| formula | case | functional | remark | a lattice parameter [Å] | c [Å] |
|---|---|---|---|---|---|
| wurtzite GaN:Be (6.25% of cation sites) with compensating N vacancies (2.08% of N sites) | stress-free, Ga₄₅Be₃N₄₇ SQS supercell, one configuration | HSE06 | not checked against measurements | 3.170 | 5.165 |